Within r2SCAN+rVV10, SrSb$_{2}$S$_{4}$ (Cc, monoclinic) is found to have a field gradient Vzz (Sr) of 3.76 ×10²¹ V/m², a field gradient's asymmetry (Sr) of 0.24, a quadrupole coupling size (Sr) of 27.7 MHz and a highest NQR line (Sr) of 4.60 MHz.

ScIr$_{2}$Al$_{2}$ (P4/mbm, tetragonal) was studied in DFT (r2SCAN), where its mean Bader basin volume (Sc) equals 11.1 Å³, its mean Bader basin volume (Ir) equals 27.4 Å³ and its mean Bader basin volume (Al) equals 5.3 Å³.

CaY$_{2}$Ag$_{2}$ (P4/mbm, tetragonal) was studied in DFT (r2SCAN), where its colour CIELAB (L*) equals 82, its colour CIELAB (a*) equals -1, its colour CIELAB (b*) equals 14 and its colour CIELAB (C*) equals 14.

SrCaSi (F$\bar{4}$3m, cubic) was studied in DFT (r2SCAN), where its mean electron mass equals 0.60 m_e.

Within r2SCAN+rVV10, CuSH (P21) is found to have a quadrupole coupling size (H) of 0.133 MHz, a highest NQR line (H) of 0.101 MHz, a field gradient Vzz (S) of 12.8 ×10²¹ V/m², a field gradient's asymmetry (S) of 0.43, a quadrupole coupling size (S) of 21.6 MHz and a highest NQR line (S) of 11.1 MHz.

RbTlCdF$_{4}$ (I4mm, tetragonal) was studied in DFT (r2SCAN), where its energy above hull equals 29 meV/atom, its cohesive energy equals 3.50 eV/atom, its density equals 5.95 g/cm³ and its formation energy with spin-orbit coupling equals -2.416 eV/atom.

C$_{12}$H$_{14}$N$_{2}$S$_{6}$ (P$\bar{1}$, triclinic) was studied in r2SCAN+rVV10, where its mean Bader basin volume (C) equals 8.9 Å³, its mean Bader basin volume (H) equals 6.3 Å³, its mean Bader basin volume (N) equals 10.3 Å³ and its mean Bader basin volume (S) equals 26.6 Å³.

Within hybrid DFT (HSE06), BiNiF$_{5}$ (C2/c, monoclinic) is found to have a sizes of the largest moments within atomic spheres (Ni) of 1.75 μB.

CaMnO3 (Pnma) was studied in r2SCAN+U, where its mean electron mass equals 0.61 m_e.

YMg7 (I4/mmm) was studied in DFT (r2SCAN), where its mean Bader basin volume (Y) equals 22.9 Å³ and its mean Bader basin volume (Mg) equals 24.1 Å³.

Na$_{2}$Cu$_{2}$(P$_{2}$O$_{7}$)F$_{2}$ (C2/c, monoclinic) was studied in DFT (r2SCAN), where its electron density of states mass equals 21 m_e, its effective density of conduction states at 300 K equals 2.5e+21 per cm³, its distance to the next conduction band of its spin equals 0.00 eV, its hole mass equals 7.5 m_e, its hole density of states mass equals 8.8 m_e and its effective density of valence states at 300 K equals 6.6e+20 per cm³.

CaBiVO5 (P-1) was studied in DFT (r2SCAN), where its field gradient Vzz (Ca) equals -1.29 ×10²¹ V/m², its field gradient's asymmetry (Ca) equals 0.94, its quadrupole coupling size (Ca) equals 1.27 MHz, its highest NQR line (Ca) equals 0.246 MHz, its field gradient Vzz (Bi) equals -71.7 ×10²¹ V/m² and its field gradient's asymmetry (Bi) equals 0.38.

Cu2V3Sb(PO4)6 (P1) was studied in r2SCAN+U, where its magnetisation equals 0.10 T and its spin polarisation at Fermi level equals 100 %.

Within r2SCAN+rVV10, ZnGaAlTe4 (I-4) is found to have a quadrupole coupling size (Ga) of 0.885 MHz, a highest NQR line (Ga) of 0.442 MHz, a field gradient Vzz (Al) of -0.018 ×10²¹ V/m², a field gradient's asymmetry (Al) of 0.00, a quadrupole coupling size (Al) of 0.063 MHz and a highest NQR line (Al) of 0.019 MHz.

RbPdInCl6 (P312) was studied in r2SCAN+rVV10, where its mean electron mass equals 32.00 m_e.

SrRhBi2 (P4/nmm) was studied in r2SCAN+rVV10, where its permittivity at 633 nm (ε1) equals -6.8 and its permittivity at 633 nm (ε2) equals 14.